GGA-PBEsol run on interstitial F atom diffusing along the (110) twin boundary of MnP-prototype NiSi (remark: not checked against measurements; some host atoms leave their sites in the lowest form) finished: energy of the defect at the boundary minus that of the same defect in bulk NiSi = -0.92 eV
HSE run on substitutional carbon (C_O) with additional fluorine near the a-SiO₂/a-InGaZnO₄ heterointerface, 5.4 Å into the a-InGaZnO₄ from interface 1 (remark: one site in one model; includes a wider rearrangement of the stack; an unsure charge correction; its depth differs with its charge; not checked against measurements) finished: F binding energy at fixed charge state q = +4 (free-atom reference, positive = bound) = 2.93 eV, binding energy with respect to atomic F (positive = exothermic binding) at EF = EC of amorphous InGaZnO₄ = 5.29 eV
rev-vdW-DF2 run on gaseous InC6H16NO, the monomer of In2(dmae)2(Me)4, from the crystal with space group Pna21 finished: permanent electric dipole moment (μ) = 4.40 D, lowest vibrational frequency in the harmonic approximation = 43 1/cm
PBEsol on HSE06 geometries run on zinc-blende GaAs (F4̄3m, cubic), Be(Ga)–v(As), charge -1, spin 1/2, about Cs symmetry, nucleus: Ga with 4 As at 2.45 to 2.46 Å, 4.13 Å from the atom with the most spin, mean of 2 alike (remark: this charge is never the stable one) finished: site spin magnetisation (Voronoi-cell integration) = 0.028 electrons
PBEsol on rescaled r²SCAN geometries run on TiAl₃ (I4/mmm, tetragonal), I at a vacancy trap on the Ti sublattice, I coordinated by 3 Ti and 9 Al, one Al displaced from its site onto the Ti sublattice, vacancy formation energy included, I referenced to I2 gas and removed Ti to elemental Ti (remark: not checked against measurements) finished: solution energy E_sol excluding zero-point energy = 3.86 eV, energy of solution corrected for zero-point vibrations using r2SCAN frequencies = 3.88 eV
PBEsol on HSE06 geometries run on wurtzite AlN (P63mc), Ge on Al's site next to O on N's site, charge -1, spin 1/2, about C1 symmetry, nucleus: Ge with 2 N at 1.98 to 2.02 Å, part of the defect and with the most spin (remark: this charge is never the stable one) finished: CQ(⁷³Ge) = -40.6 MHz, site spin magnetisation (Voronoi-cell integration) = 0.314 electrons
HSE06 ΔSCF on r²SCAN geometries run on amorphous In-Zn-O with In:Zn = 2:1, O atom (neighbours Zn at 2.07 Å (which has 4 O), In at 2.14 Å (6 O), In at 2.18 Å (5 O), In at 2.25 Å (5 O)), defect-free, melt-quenched sample 3 (remark: not checked against measurements; a learned potential made the glass) finished: ΔBE(O 1s) relative to the O mean in the defect-free film = 0.38 eV
r²SCAN+rVV10 run on β-Ga₂O₃(010) slab with a fluorinated surface holding 11.6 F per nm², ligand transfer F* + Hhfac → hfac* + HF, which hands hfac to a top Ga atom (originally bonded to 3 F and 2 O), simulation cell with a 1.37 nm² cross-section parallel to the surface (remark: not checked against measurements; the surface is metastable, as it has a lower form) finished: ΔE_min of the bound states found relative to the separated reactants = -2.15 eV, E(separated products) − E(most strongly bound state found) = 1.10 eV